Computed values

Q: What does DFT (r2SCAN) give for Y2CuSn2 (C2/m)?
A: The formation energy is -0.69 eV per atom.

Q: What does DFT (r2SCAN) give for Y$_{3}$NiAl$_{5}$ intermetallic (P-62m, #189)?
A: The absorption of a small sphere in water (400 to 700 nm) is 15 μm²/μm³ and the absorption of a small sphere in water (700 to 1350 nm) is 4.7 μm²/μm³.

Task: estimate the DFT (r2SCAN) result for Zr$_{5}$Co$_{4}$Pt intermetallic (P4/mmm, #123).
Answer: nearest neighbours (Zr–Co) 2.79 Å and nearest neighbours (Zr–Pt) 2.87 Å

Task: estimate the DFT (r2SCAN) result for scandium rhenium oxide (Sc$_{6}$ReO$_{12}$) (R-3, #148).
Answer: distance to the next valence band of its spin 2.05 eV

Q: What does r2SCAN+rVV10 shifted to the HSE06 gap give for Cl$_{2}$H$_{3}$K$_{5}$ (C2/m, #12)?
A: The refractive index at long wavelengths is 1.56, the electronic permittivity is 2.44, the refractive index at 589 nm is 1.59, the birefringence at long wavelengths is 0.003, the birefringence at 589 nm is 0.005 and the Abbe number is 28.

Task: estimate the DFT (r2SCAN) result for Pd$_{5}$Pt$_{6}$In intermetallic (Immm, #71).
Answer: unscreened plasma energy of free electrons 4.77 eV, least unscreened plasma energy over polarisations 4.47 eV, plasmonic quality −ε1/ε2 at 633 nm 0.90, sunlight absorbed by an opaque piece 25 %, daylight through a 10 nm film 21 % and width of hyperbolic range 0.00 eV

Q: What does DFT (r2SCAN) give for SrAuZn2Sn (I4mm)?
A: The reflectance (450 nm) is 57 %, the reflectance (550 nm) is 63 %, the reflectance (633 nm) is 57 % and the reflectance (650 nm) is 56 %.

Task: estimate the DFT (r2SCAN) result for Ti3Al (Pm-3n).
Answer: states at the Fermi level 0.88 per eV per atom